Ga3Al2P4Sb (Imm2, no. 44), (010) slab, slab thickness = 7.9 Å by MVS -> electron affinity 4.2 eV
CuAlTe2 (P3m1) by GGA-PBEsol -> elastic constant C44 15.84 GPa, Poisson's ratio (Hill average) 0.347, longitudinal speed of sound in a polycrystal 3.873 km/s, transverse speed of sound in a polycrystal 1.876 km/s, elastic Debye temperature 209.3 K [expt.: CuAlTe2 (chalcopyrite, I-42d): Debye temperature = 303 K]
Cu9Al2Ge (P4/mmm, no. 123), neutral antisite Ge on the Cu sublattice (site 2 of 4), supercell size: 48 atoms, reference: pure elements by r²SCAN -> formation energy 0.9 eV
LuScMn2Ru2Si4 (C222, no. 21) by r²SCAN -> mean distance from Lu to its 16 nearest neighbours 3.110 Å
barium yttrium niobate (Ba2YNbO6) (Fm-3m, no. 225), (110) slab, slab thickness = 11.9 Å by GGA-PBEsol -> electron affinity 2.7 eV
ordered Ga2S1.5Te1.5 (Cm, no. 8) by rVV10 -> volume 26 Å³/atom
Fr2Ni3S4 (Fmmm), (110) surface, 10.1 Å film by GGA-PBEsol -> surface energy 0.8 J/m2
Ca2LaSe3 (P-3m1), neutral B interstitial, 24-atom cell by r²SCAN -> largest shift of a host atom 0.297 Å
Ba2SrUO6 (R-3, no. 148), neutral Ba vacancy, supercell size: 30 atoms, reference: pure elements by MACE-MPA-0 (machine-learned potential) -> formation energy 7.1 eV
ordered Zr0.25Ti0.75Pd3 (P4/mmm, no. 123), neutral antisite Zr on the Pd sublattice (site 1 of 5), 32 atoms per supercell by r²SCAN -> mean outward shift of the defect site's first shell of neighbours 0.040 Å, largest shift of a host atom 0.078 Å
Y8FeSb3TeSe3 (C2/m, no. 12) by r²SCAN -> density 5.726 g/cm³, mean distance to the nearest neighbour 2.891 Å, lattice constant a 14.65 Å, lattice constant b 8.452 Å, lattice constant c 8.546 Å, β of the conventional cell 124.9 °
Rb2TeO2F4 (I4/m) by r²SCAN -> volume 19 Å³/atom
Ba3SrSn2Te6 (P1, no. 1) by PET-MAD-S 1.6 (machine-learned potential) -> shear modulus (Hill average) 15.89 GPa, Young's modulus (Hill average) 38.61 GPa, highest zone-centre vibration of the computed cell 124.7 cm⁻¹, Poisson's ratio (Hill average) 0.215, longitudinal speed of sound in a polycrystal 2.892 km/s, transverse speed of sound in a polycrystal 1.743 km/s
Sc3VRu4 (P4/mmm) by rev-vdW-DF2 -> density of states within about 0.4 eV of the Fermi level 0.620 states/eV per atom
Nb8Ni3Pt (C2/m, no. 12) by GGA-PBEsol -> longitudinal speed of sound in a polycrystal 5.470 km/s, transverse speed of sound in a polycrystal 2.653 km/s, elastic Debye temperature 356.3 K
La2AgIn3 (P3m1) by r²SCAN -> density of states within about 0.4 eV of the Fermi level 0.326 states/eV per atom
Ta8Ir (I4/mmm, no. 139), (110) slab, slab thickness = 13.7 Å by r²SCAN -> density of states within about 0.2 eV of the Fermi level 0.914 states/eV per atom
SrCaAuAg, film, in (110) orientation,, thickness ≈ 8 Å by HISS -> calculated band gap 0.0 eV
Ti6ZnAs2 (P-62m, no. 189), (10-10) slab, slab thickness = 11.9 Å by SCAN+rVV10 -> density of states within about 0.2 eV of the Fermi level 1.064 states/eV per atom
NiCu5Al6 (Cmmm, no. 65), (010) slab, slab thickness = 6.2 Å by v2-sregTM -> calculated band gap 0.0 eV
Y2PtGa2 (C2/m, no. 12) by PET-OMAD-S (machine-learned potential) -> lowest optical phonon at the zone centre (negative if imaginary) 64.98 cm⁻¹
TiNb2V (F-43m, no. 216) by GGA-PBEsol -> bulk modulus 164 GPa
CuPN2 (I-42d), Cr substituting for P, 1 in 8 by BLYP (remark: doubtful: it includes the strain energy of another functional's geometry) -> substitution energy -1.2 eV
SrFe2ZrO6 (Pmn21), (110) surface, 8.8 Å film by r²SCAN (remark: not the ground state) -> calculated band gap 0.1 eV
BaBiS2F (P4/nmm, no. 129), (101) slab, slab thickness = 11.8 Å by r2SCAN+SOC (remark: doubtful: it includes the strain energy of another functional's geometry) -> surface energy 0.5 J/m2
In12GaSn3 (P4/mmm), neutral In vacancy (site 3 of 5), 32-atom cell by r²SCAN -> mean outward shift of the defect site's first shell of neighbours -0.092 Å, largest shift of a host atom 0.222 Å
WRuGe2 (Fm-3m, no. 225) by PET-MAD-S 1.6 (machine-learned potential) -> longitudinal speed of sound in a polycrystal 4.802 km/s, transverse speed of sound in a polycrystal 2.345 km/s, elastic Debye temperature 322.8 K
InAl5P4As2 (Pm), neutral P vacancy (site 3 of 4), 24-atom cell, from the pure elements by mBEEF (remark: doubtful: it includes the strain energy of another functional's geometry) -> formation energy 3.3 eV
Cd4Hg2Se3Te3 (Pm, no. 6), neutral Cd vacancy (next to 1 Se and 3 Te), supercell size: 24 atoms, reference: pure elements by GGA-PBEsol -> formation energy 2.2 eV
MgCr5Se8 (F-43m) by GGA-PBEsol -> volume 21 Å³/atom
BaAu2AgGa (I-4m2), neutral Ga vacancy, 25-atom cell by MS0 -> density of states within about 0.4 eV of the Fermi level 0.413 states/eV per atom
AlB2-type ScB2 (P6/mmm), (10-11) surface, 12.8 Å film by r²SCAN -> mean distance to the nearest neighbour 2.004 Å, distance between the film's outermost nuclei 11.04 Å, shortest distance between two atoms 1.735 Å